At the r²SCAN level, Be3CdSe2Te2 (Fmm2) shows a computed energy gap of 2.0 eV. According to LMBJ, orthorhombic Ga₃P₂As (#31) (on the lattice of Al3P2As) has a computed energy gap of 2.1 eV. At the HSE level, monoclinic Ga₃AlSb₄ (#8) shows a computed energy gap of 0.5 eV. According to HSE, NaS (R3m) (on the lattice of NaSe) has a computed energy gap of 2.2 eV. According to LAK, trigonal Nb₂TiSiC₄ (#156) (+1.5% shear strain between [1-100] and [0001]) has a computed energy gap of 0.0 eV. According to HSE, hexagonal HfTa₂V₃N₆ (#187) has a computed energy gap of 0.0 eV. At the DFT-LDA level, tetragonal MgZnTe₂ (#115) (3 + 3 superlattice) shows a computed energy gap of 1.4 eV. At the PBEsol+DMFT level, W3V (P4/mmm) shows a computed energy gap of 0.0 eV. At the r²SCAN level, orthorhombic W₅Pb (#65) shows a computed energy gap of 0.0 eV. At the rev-vdW-DF2 level, Mg3Zn3S2Te3Se (Cm) (+2% uniaxial strain along [010]) shows a computed energy gap of 1.5 eV. At the r²SCAN level, monoclinic magnesium metaphosphate (#12) (on the lattice of MgAs2O6) shows a computed energy gap of 5.2 eV. According to HSE06+D3, monoclinic SiSSe (#12) (at 1 GPa) has a computed energy gap of 3.2 eV. At the DFT-LDA level, rhombohedral In₄Al₃P₄Bi₃ (#160) shows a computed energy gap of 0.0 eV. At the HSE level, ScAlPAs (R3m) shows a computed energy gap of 1.6 eV. According to DFT-LDA, cubic BaSrScAsO₆ (#216) has a computed energy gap of 3.1 eV. At the GGA-PBEsol level, beta-plumbic oxide (+1.5% biaxial strain in the (110) plane, other dimensions held) shows a computed energy gap of 0.0 eV. Measurements on unstrained PbO2 (β, P42/mnm) find an optical gap of 1.7 eV.